MoTiN2 (#156) was studied in DFT-r2SCAN, where its net moment equals 0.1 μB per atom.
Within HSE06@PBE, SnGeSi4O12 (#5) (biaxial ε∥ = +1%, (001) plane) is found to have a theoretical band gap of 5.5 eV.
Sn4Pb2Se3Te3 (#10) (biaxial ε∥ = -3.6%, (001) plane) was studied in LAK, where its energy relative to the unstrained cell equals 18.50 meV/atom and its mean in-plane stress, positive in tension equals -2.591 GPa.
Within DFT-PBEsol, Sn2Si3 (#8) is found to have a volume of 25 Å³ per atom.
GaPO4 (#62) was studied in DFT-r2SCAN, where its density equals 4.321 g/cm³, its mean distance to the nearest neighbour equals 1.587 Å, its lattice constant a equals 8.542 Å, its lattice constant b equals 6.356 Å, its lattice constant c equals 4.663 Å and its mean distance from the Ga site to its 6 nearest neighbours equals 2.005 Å. Measurements on GaPO4 (trigonal, P3121) find a density of 3.567 g/cm³.
ZnMgO2 (#156) ([0001] axis strained uniaxially by -3%) was studied in GW (G0W0@PBE), where its theoretical band gap equals 3.6 eV. Measurements on Mg0.5Zn0.5O (alloy) find a band gap of 4.5 eV (film).
Within DFT-r2SCAN, MgCu2-type W2Zr (+2.25% (001) biaxial strain, out-of-plane dimension fixed) is found to have a density of states within about 0.2 eV of the Fermi level of 0.431 states/eV per atom, an energy relative to the unstrained cell of 27.73 meV/atom and a mean in-plane stress, positive in tension of 10.31 GPa.
Within DFT-PBEsol, Nb2TaHfC4 (#65) (under 3 GPa pressure) is found to have a theoretical band gap of 0.0 eV.
D03 AlFe3 (under 5 GPa pressure) was studied in DFT-r2SCAN, where its mean Fermi velocity equals 3.044 10⁵ m/s and its largest spin moment on one atom equals 2.532 μB. In experiments on AlFe3 (D03, Fm-3m) at ambient pressure, the ordered moment is 1.46 μB (for Fe, 298 K, A site, neutron diffraction).
Within DFT-PBEsol, InAl5 (C2/m) (+3% uniaxial strain along [001]) is found to have a theoretical band gap of 0.0 eV.
HgSnSeTe (#6) was studied in DFT (LDA), where its energy of formation equals -0.2 eV per atom.
Within PET-MAD-S 1.6 (machine-learned potential), Ga2In2As3Sb (#6) is found to have a bulk modulus of 54 GPa.